Crystal  Symmetry  Theory  Remark  Energy of mixing from PtPd2NiGe4 and PtPd2NiSi4 in the Pm structure [meV/atom]
PtPd2NiSiGe3  Pm  DFT (PBE)  doubtful: it includes the strain energy of another functional's geometry  4.649
PtPd2NiSi3Ge  Pm  LAK  doubtful: it includes the strain energy of another functional's geometry  0.386